First-principles data

When EuCuZnP2 (space group P3m1) is calculated with r²SCAN, the V/N is 19 Å3/atom.
We ran HSEsol on BaMgO2 (space group I-42d) and found that its V/N is 16 Å3/atom.